Calculated properties

| formula | case | method | minimum Ag-Mo distance [Å] | silver solute charge by Bader partitioning [e] | normal expansion relative to the clean grain boundary [Å] |
|---|---|---|---|---|---|
| Ag at the Σ3 (112)[1-10] symmetric tilt grain boundary (coherent twin) in bcc Mo | substituting for Mo, 2.74 solute atoms per nm² | r2SCAN | 2.71 | -0.60 | 0.01 |